[LAK on r2SCAN geometries] amorphous multicomponent oxide with In, Ga and Zn cations in a mole ratio of 3:1:1, Ga atom (neighbours O at 1.88, 1.96, 1.96 and 2.01 Å; H at 1.66 Å; nearest metal In at 2.95 Å; 1.66 Å from the defect) at an O vacancy holding one H (charge -1; as H on metal; the missing O was bonded to 3 In and 1 Ga; nearest metals Ga at 1.4 Å, In at 2.0 Å, In at 2.5 Å, In at 3.6 Å and Ga at 3.9 Å) (remark: such values missed their lab check; a learned potential made the glass; metals trap two of the electrons, and in HSE06 such forms are almost never as stable as charge +1): quadrupole coupling C_Q of ⁷¹Ga = 14.3 MHz, field-gradient asymmetry η = 0.29
[optB88-vdW//rev-vdW-DF2] the reaction HN(CH3)2* → N(CH3)2* + H* on Al/Rh-terminated RhAl(110) (remark: the same calculation in rev-vdW-DF2 missed its lab check): activation barrier from the adsorbed reactant = 1.01 eV, energy of the transition state relative to the gas-phase reactant = -0.16 eV
[r2SCAN-D4//ωB97X-D3(BJ)] the gas-phase ligand exchange NbF5 + Al(C2H5)3 → Nb(C2H5)F4 + Al(C2H5)2F (remark: not checked against measurements): reaction enthalpy at 298 K = -48.2 kJ/mol
[r2SCAN+rVV10] W(110) (clean surface), surface W atom (bonded to 10 W, and to C and W of the adsorbate; level with the adsorbate-free surface's top heavy atom; one of 2 alike) beside the adsorbed product of the step W(CO)6 → W(CO)5* + CO*, adsorbed at a surface density of 0.88 × 10¹⁴ per cm² (remark: the product may have lower forms): shortest bond length W-W = 2.67 Å, longest bond length W-W = 3.29 Å, bond length W-C (to the adsorbate) = 2.22 Å, bond length W-W (to the adsorbate) = 2.81 Å
[HISS + one-dimensional multiphonon theory with HSE06 coupling] 3C-SiC, Ni incorporated on the Si sublattice (NiSi), net magnetization 1 μB (q = +1), 2 μB (q = 0) (remark: from an extrapolated curve; such values missed their lab check badly, and real capture can be far faster): direct multiphonon capture cross-section at 300 K (hole capture at charge 0) = 4.2e-16 cm²
[LAK ΔSCF on r2SCAN geometries] amorphous multicomponent oxide with In, Ga and Zn cations in a mole ratio of 5:1:3, O atom (neighbours Zn at 1.86 Å (which has 3 O), Zn at 2.03 Å (5 O), In at 2.18 Å (6 O), In at 2.22 Å (6 O); 3.01 Å from the defect) at an O vacancy holding one H (charge +1; as H on metal; the missing O was bonded to 1 Ga and 2 Zn; nearest metals Ga at 1.9 Å, Zn at 2.0 Å, Zn at 2.3 Å, In at 3.0 Å and Ga at 3.4 Å) (remark: not checked against measurements; a learned potential made the glass; without the cell's charged background, about 0.2 eV higher per unit of positive charge): core-level O 1s binding-energy shift (relative to its element's mean in the defect-free film) = 0.30 eV
[RPBE//rev-vdW-DF2] the reaction Mo(CO)2(NO)* → Mo(CO)2* + NO* on Mo(321) (remark: this method puts whole depositions too far uphill): reaction energy (each species adsorbed separately) = -0.20 eV
[DFT-r2SCAN] Ba-doped monoclinic Hf0.5Zr0.5O2 (P21/c) with Ba on 9.38% of cation sites and charge-compensating vacancies on 4.69% of O sites, stress-free, Zr15Hf14Ba3O61 SQS supercell, one configuration (remark: not checked against measurements): shortest edge of the pseudocubic cell = 5.178 Å, middle edge of the pseudocubic cell = 5.272 Å, longest edge of the pseudocubic cell = 5.343 Å
[RPBE//r2SCAN+rVV10] originally adsorbate-free Ge(100) with buckled dimer rows in p(2×2) order, with 6.3 Cl nm⁻² added by adsorption, reaction Cl(g) → Cl(surface), lateral cell area of 1.28 nm² (remark: r2SCAN+rVV10 missed its lab check on metals): mean reaction energy (from zero up to this coverage) = -3.03 eV
[r2SCAN ΔSCF on r2SCAN+rVV10 geometries] non-crystalline Al2O3 carrying 7.2 OH per nm² of surface, C atom (bonded to 2 F, and to O and Al of the surface) of intact adsorbed CF2, adsorbed at a surface density of 0.90 × 10¹⁴ per cm² (remark: its lab check passed, but had no case like this; one small patch, and a learned potential made the glass; the surface is metastable, as it has a lower form; at best metastable, as a reacted form is lower; a bond of the surface opens): core-level C 1s binding energy (from the vacuum level of the adsorbate-free surface, calibrated to one measured line) = 294.25 eV
[rev-vdW-DF2//r2SCAN+rVV10] atomic F adsorbed on dried amorphous SiO2, with strained, exposed Si and 1.4 free OH per nm², adsorbate surface density 0.69 × 10¹⁸ m⁻² (remark: the same calculation in r2SCAN+rVV10 missed its lab check; one small patch, and a learned potential made the glass; the surface is metastable, as it has a lower form): adsorption energy (negative if bound) = -3.29 eV, adsorption energy (against half a free F2 molecule) = -2.11 eV
[LC-ωPBE-D3(BJ)/SMD//B3LYP-D4] aqueous-phase scission of the germanium–tin bond in GeH3-SnH3 (a molecular model for GeSn) by HF, explicit solvation by 3 further H2O, 1 mol dm⁻³ etchant, direct mechanism involving no adduct, as an alternative to the lowest route found (remark: this method missed its lab check; rough, as a constrained structure stands in for a saddle): Gibbs energy barrier at 25 °C (largest rise from the reactants or any minimum reached first) = 167.0 kJ/mol